- alpha-germanium telluride in R3m, No. 160, Y_Ge, at the allowed chemical potentials that minimize its formation energy: r2SCAN+rVV10 with HSE06 band edges (remark: further charges may be stable) formation energy in the +1 charge state with the Fermi level at the valence band maximum 0.70 eV, formation energy in the 0 charge state with the Fermi level at the valence band maximum 1.42 eV
- β-sodium borohydride in P42/nmc, No. 137, Si_B: r2SCAN with HSE06 band edges ε(1+/0) − E_v 5.14 eV, E_c − ε(1+/0) 2.47 eV, ε(0/1−) − E_v 5.15 eV, E_c − ε(0/1−) 2.47 eV
- Cd2 Hg1 Mg1 Se4 in I-42m, No. 121, Va_Se, at the allowed chemical potentials that minimize its formation energy: r2SCAN+rVV10 with HSE06 band edges (remark: further charges may be stable) midgap formation energy 1.88 eV
- zinc aluminate spinel(110) slab, a half layer of Al termination above O: DFT (r2SCAN) surface energy γ 2.6 J/m²